Simulation summary

PET-OMAD-S (machine-learned potential) gives Mo3WTi2C6 in P-3m1 a C44 of 179.6 GPa, a polycrystalline Poisson's ratio ν (Hill average) of 0.291, a polycrystalline P-wave velocity of 7.442 km s⁻¹, a S-wave velocity of the polycrystalline material of 4.043 km s⁻¹ and a Θ_D (elastic) of 621.9 K.
MACE-MPA-0 (machine-learned potential) gives La2AsTe in P63/mmc a C44 of 41.46 GPa, a polycrystalline Poisson's ratio ν (Hill average) of 0.266, a polycrystalline P-wave velocity of 3.918 km s⁻¹, a S-wave velocity of the polycrystalline material of 2.212 km s⁻¹ and a Θ_D (elastic) of 230.3 K.
SevenNet-0 (machine-learned potential) predicts that trigonal W2Ru7Ir in P3m1 has a C44 of 31.62 GPa, a polycrystalline Poisson's ratio ν (Hill average) of 0.438, a polycrystalline P-wave velocity of 4.883 km s⁻¹, a S-wave velocity of the polycrystalline material of 1.627 km s⁻¹ and a Θ_D (elastic) of 225.5 K.
Stillinger-Weber (force field) gives trigonal CdHgZnS3 in P3m1 a C44 of 29.32 GPa, a polycrystalline Poisson's ratio ν (Hill average) of 0.311, a polycrystalline P-wave velocity of 4.650 km s⁻¹, a S-wave velocity of the polycrystalline material of 2.437 km s⁻¹ and a Θ_D (elastic) of 284.9 K.
SevenNet-0 (machine-learned potential) gives tetragonal SrAu3Ga in P4/nmm a C44 of 18.13 GPa, a polycrystalline Poisson's ratio ν (Hill average) of 0.404, a polycrystalline P-wave velocity of 2.587 km s⁻¹, a S-wave velocity of the polycrystalline material of 1.037 km s⁻¹ and a Θ_D (elastic) of 122.9 K.
PET-OMat-S (machine-learned potential) predicts that hexagonal CrIr5 in P-62m has a C44 of 119.3 GPa, a polycrystalline Poisson's ratio ν (Hill average) of 0.299, a polycrystalline P-wave velocity of 5.160 km s⁻¹, a S-wave velocity of the polycrystalline material of 2.761 km s⁻¹ and a Θ_D (elastic) of 380.6 K.
PET-OMat-S (machine-learned potential) gives rhombohedral MnCr2GeS6 in R3 (R3-type order, 38% pairs of dissimilar atoms) a C44 of 56.01 GPa, a maximum zone-centre phonon frequency ω_max of the modelled cell of 329.7 1/cm, a ΔE relative to the R3 ordered structure (100% unlike pairs) of -5.277 meV/atom, a polycrystalline Poisson's ratio ν (Hill average) of 0.176, a polycrystalline P-wave velocity of 5.485 km s⁻¹ and a S-wave velocity of the polycrystalline material of 3.439 km s⁻¹.
DFT-LDA gives trigonal Pb2As2S3Po2 in P-3m1 a C44 of 24.59 GPa and a polycrystalline Poisson's ratio ν (Hill average) of 0.275.
PET-OMat-S (machine-learned potential) predicts that tetragonal Zn4MnSe4Te in I-4 has a C44 of 29.30 GPa, a polycrystalline Poisson's ratio ν (Hill average) of 0.318, a polycrystalline P-wave velocity of 3.981 km s⁻¹, a S-wave velocity of the polycrystalline material of 2.056 km s⁻¹ and a Θ_D (elastic) of 234.1 K.
r²SCAN predicts that Li4WO5 in I4 has a C44 of 94.69 GPa, a polycrystalline Poisson's ratio ν (Hill average) of 0.179, a polycrystalline P-wave velocity of 5.407 km s⁻¹, a S-wave velocity of the polycrystalline material of 3.381 km s⁻¹ and a Θ_D (elastic) of 536.3 K.
PET-OMat-S (machine-learned potential) predicts that trigonal WNbSi3C5 in P3m1 has a C44 of 63.43 GPa, a polycrystalline Poisson's ratio ν (Hill average) of 0.301, a polycrystalline P-wave velocity of 7.269 km s⁻¹, a S-wave velocity of the polycrystalline material of 3.877 km s⁻¹ and a Θ_D (elastic) of 567.1 K.
GGA-PBEsol gives cubic LiRhNiGa in F-43m a C44 of 92.03 GPa, a polycrystalline Poisson's ratio ν (Hill average) of 0.304, a polycrystalline P-wave velocity of 5.498 km s⁻¹, a S-wave velocity of the polycrystalline material of 2.917 km s⁻¹ and a Θ_D (elastic) of 423.8 K.
PET-OMat-S (machine-learned potential) gives tetragonal VRu8 in I4/mmm a C44 of 187.2 GPa, a polycrystalline Poisson's ratio ν (Hill average) of 0.288, a polycrystalline P-wave velocity of 6.333 km s⁻¹, a S-wave velocity of the polycrystalline material of 3.454 km s⁻¹ and a Θ_D (elastic) of 478.2 K.
MACE-MPA-0 (machine-learned potential) predicts that tetragonal SiGe9 in I-4m2 has a C44 of 54.54 GPa, a polycrystalline Poisson's ratio ν (Hill average) of 0.258, a H_V (empirical estimate) of 6.536 GPa, a polycrystalline P-wave velocity of 5.196 km s⁻¹, a S-wave velocity of the polycrystalline material of 2.966 km s⁻¹ and a Θ_D (elastic) of 345.0 K.
PET-OMat-S (machine-learned potential) predicts that Rb2K2ZnP2 in R-3m has a C44 of 4.67 GPa, a polycrystalline Poisson's ratio ν (Hill average) of 0.290, a polycrystalline P-wave velocity of 3.213 km s⁻¹, a S-wave velocity of the polycrystalline material of 1.748 km s⁻¹ and a Θ_D (elastic) of 173.9 K.
SevenNet-l3i5 (machine-learned potential) gives rhombohedral NaBe4P3 in R-3m a C44 of 30.08 GPa, a polycrystalline Poisson's ratio ν (Hill average) of 0.289, a polycrystalline P-wave velocity of 8.115 km s⁻¹, a S-wave velocity of the polycrystalline material of 4.422 km s⁻¹ and a Θ_D (elastic) of 602.7 K.
PET-OMat-S (machine-learned potential) predicts that tetragonal HfV2N in P4/nmm (remark: doubtful: the cell is unstable against strain in DFT) has a C44 of 52.97 GPa, a polycrystalline Poisson's ratio ν (Hill average) of 0.321, a polycrystalline P-wave velocity of 5.713 km s⁻¹, a S-wave velocity of the polycrystalline material of 2.931 km s⁻¹ and a Θ_D (elastic) of 416.9 K.
MACE-MPA-0 (machine-learned potential) predicts that trigonal SnGe2O6 in P-31m has a C44 of 115.0 GPa, a polycrystalline Poisson's ratio ν (Hill average) of 0.258, a polycrystalline P-wave velocity of 7.318 km s⁻¹, a S-wave velocity of the polycrystalline material of 4.178 km s⁻¹ and a Θ_D (elastic) of 630.7 K.
EAM (force field) predicts that trigonal Co2NiAg3 in P3m1 has a C44 of 37.03 GPa, a polycrystalline Poisson's ratio ν (Hill average) of 0.354, a polycrystalline P-wave velocity of 4.450 km s⁻¹, a S-wave velocity of the polycrystalline material of 2.118 km s⁻¹ and a Θ_D (elastic) of 292.0 K.
PET-OMat-S (machine-learned potential) predicts that rhombohedral Na3ScCl6 in R3 has a C44 of 9.39 GPa, a polycrystalline Poisson's ratio ν (Hill average) of 0.315, a polycrystalline P-wave velocity of 3.992 km s⁻¹, a S-wave velocity of the polycrystalline material of 2.075 km s⁻¹ and a Θ_D (elastic) of 234.5 K.
MACE-MPA-0 (machine-learned potential) gives rhombohedral Fe3AlN4 in R3m a C44 of 35.62 GPa, a polycrystalline Poisson's ratio ν (Hill average) of 0.320, a polycrystalline P-wave velocity of 5.910 km s⁻¹, a S-wave velocity of the polycrystalline material of 3.043 km s⁻¹ and a Θ_D (elastic) of 469.6 K.
MACE-MPA-0 (machine-learned potential) gives rhombohedral Ti2Al5 in R-3m a C44 of 32.25 GPa, a polycrystalline Poisson's ratio ν (Hill average) of 0.357, a polycrystalline P-wave velocity of 6.358 km s⁻¹, a S-wave velocity of the polycrystalline material of 2.998 km s⁻¹ and a Θ_D (elastic) of 393.4 K.
GGA-PBEsol predicts that Ta2Pt in I4/mmm has a C44 of 84.30 GPa.
PET-OMat-S (machine-learned potential) predicts that trigonal NbNi2Pt3Al2 in P3m1 has a C44 of 57.06 GPa, a polycrystalline Poisson's ratio ν (Hill average) of 0.382, a polycrystalline P-wave velocity of 4.558 km s⁻¹, a S-wave velocity of the polycrystalline material of 1.990 km s⁻¹ and a Θ_D (elastic) of 272.9 K.
PET-OMat-S (machine-learned potential) gives tetragonal Ti2TaCo in I4/mmm a C44 of 65.19 GPa, a polycrystalline Poisson's ratio ν (Hill average) of 0.355, a polycrystalline P-wave velocity of 4.884 km s⁻¹, a S-wave velocity of the polycrystalline material of 2.315 km s⁻¹ and a Θ_D (elastic) of 311.6 K.
PET-MAD-S 1.6 (machine-learned potential) gives rhombohedral Cs3RhCl6 in R-3 a C44 of 6.60 GPa, a polycrystalline Poisson's ratio ν (Hill average) of 0.390, a polycrystalline P-wave velocity of 2.514 km s⁻¹, a S-wave velocity of the polycrystalline material of 1.067 km s⁻¹ and a Θ_D (elastic) of 110.8 K.
rVV10 predicts that tetragonal Zr4Ta4TeSe3 in I4mm has a C44 of 28.39 GPa, a polycrystalline Poisson's ratio ν (Hill average) of 0.235, a polycrystalline P-wave velocity of 3.664 km s⁻¹, a S-wave velocity of the polycrystalline material of 2.157 km s⁻¹ and a Θ_D (elastic) of 254.8 K.
MACE-MPA-0 (machine-learned potential) gives tetragonal Sr4CuAuSb2 in P4/mmm a C44 of 14.93 GPa, a polycrystalline Poisson's ratio ν (Hill average) of 0.259, a polycrystalline P-wave velocity of 3.101 km s⁻¹, a S-wave velocity of the polycrystalline material of 1.768 km s⁻¹ and a Θ_D (elastic) of 186.4 K.
EAM (force field) predicts that MgPtAu6 in I4/mmm has a C44 of 47.74 GPa, a polycrystalline Poisson's ratio ν (Hill average) of 0.418, a polycrystalline P-wave velocity of 3.277 km s⁻¹, a S-wave velocity of the polycrystalline material of 1.232 km s⁻¹ and a Θ_D (elastic) of 161.8 K.
PET-OMat-S (machine-learned potential) predicts that tetragonal HfTiZr4In4 in P4/m has a C44 of 80.18 GPa, a polycrystalline Poisson's ratio ν (Hill average) of 0.260, a polycrystalline P-wave velocity of 4.656 km s⁻¹, a S-wave velocity of the polycrystalline material of 2.653 km s⁻¹ and a Θ_D (elastic) of 310.1 K.
PET-MAD-S 1.6 (machine-learned potential) predicts that trigonal VTaSiC3 in P3m1 has a C44 of 77.49 GPa, a polycrystalline Poisson's ratio ν (Hill average) of 0.290, a polycrystalline P-wave velocity of 7.079 km s⁻¹, a S-wave velocity of the polycrystalline material of 3.848 km s⁻¹ and a Θ_D (elastic) of 558.9 K.
PET-OMAD-S+D3(BJ) (machine-learned potential) gives trigonal La2SiBr2 in P-3m1 a C44 of 20.31 GPa and a polycrystalline Poisson's ratio ν (Hill average) of 0.314.